Computed values

crystal, system, method, remark, result
Si-Cl bond cleavage in Si(SiH₃)₃-Cl (cluster model of halogen-etched Si) by aqueous OH⁻, "no added explicit waters, c(etchant) = 1 mol dm⁻³, adduct-free direct pathway", LC-ωPBE-D3(BJ)/SMD//B3LYP-D4, "this method missed its lab check; no saddle was found, so a constrained structure stands in for it; with so few waters the separated reactants lie too high, so the etchant seems too reactive", "relative free energy of the TS (Si-O formation and Si-Cl cleavage, separated reactants = 0, 25 °C) 26.1 kJ/mol"
the aqueous cleavage of the Zr-O bond of Zr(OH)3-OZr(OH)3 (a cluster model of ZrO2) by acid hydrolysis with H3O⁺, "1 further explicit water, etchant at 1 mol/L, hydrolysis", LC-ωPBE-D3(BJ)/SMD//B3LYP-D4, "this method missed its lab check; includes the metal's uptake of water; the metal may hold too few waters; with so few waters the separated reactants lie too high, so the etchant seems too reactive; forms with a further bridge, which can be much lower, were left out", Gibbs energy of the activated complex for zirconium–oxygen bond rupture minus that of the isolated reactants at 25 °C -22.4 kJ/mol; Gibbs free energy of the product complex relative to the separated reactants at 25 °C -26.0 kJ/mol
Ge-Ge bond oxidation of GeH(GeH₃)(SiH₃)-GeH₃ (SiGe cluster model) by peracetic acid in aqueous solution, "one-step oxidation, [etchant] = 1 M, 3 extra explicit H2O", PBE0-D3(BJ)/SMD//B3LYP-D4, this method missed its lab check, "relative Gibbs energy of the TS referenced to separated reactants (2 Ge-O bonds formed, Ge-Ge bond broken, O-O bond broken, H transferred, 25 °C) 129.8 kJ/mol"
hydrolysis of the Al–N bond in the AlN cluster model Al(OH)₂(H₂O)-NHAl(OH)₂(H₂O) by H2O in aqueous solution, "hydrolysis pathway, in pure water, 3 extra water molecules treated explicitly", PBE0-D3(BJ)/SMD//B3LYP-D4, "this method missed its lab check; includes the metal's uptake of water; the metal may hold too few waters; forms with a further bridge, which can be much lower, were left out", Gibbs energy of the activated complex for aluminum–nitrogen bond rupture minus that of the isolated reactants at 25 °C 39.9 kJ/mol